Formula & Symmetry & Case & Theory & Remark & Result \\
\hline
HfO₂ (hafnium oxide) & Pca2₁, No. 29 & pair made of Sr at the Hf position and Ta at the Hf position (Sr_Hf–Ta_Hf), charge 0, spin 1/2, about C1 symmetry, nucleus: O with 3 Hf at 2.03 to 2.14 Å, 4.55 Å from the atom with the most spin & PBEsol on HSE06 geometries & this charge is never the stable one; the electron may be partly the host's own & Fermi contact hyperfine coupling a_iso of ¹⁷O -2.11 MHz; anisotropic part b of the ¹⁷O hyperfine interaction (A∥ = a_iso + 2b) -5.25 MHz; ¹⁷O nuclear quadrupole coupling e²Qq/h 1.22 MHz; local spin population from Voronoi analysis 0.033 electrons \\
theta-Al2O3 & C2/m & Hf on Al's site next to interstitial H, charge -1, spin 1/2, on the Al site with 6 O at a mean 1.93 Å, about Cs symmetry, nucleus: O with 2 Al at 1.75 Å and 1 Hf at 2.16 Å, 2.16 Å from the atom with the most spin & HSE06 & - & Fermi contact hyperfine coupling a_iso of ¹⁷O -23.6 MHz; anisotropic part b of the ¹⁷O hyperfine interaction (A∥ = a_iso + 2b) -2.50 MHz; ¹⁷O nuclear quadrupole coupling e²Qq/h 3.54 MHz; EFG asymmetry (V_xx − V_yy)/V_zz 0.11; local spin population from Voronoi analysis 0.026 electrons; s contribution to the site's PAW-sphere spin magnetisation 0.002 electrons \\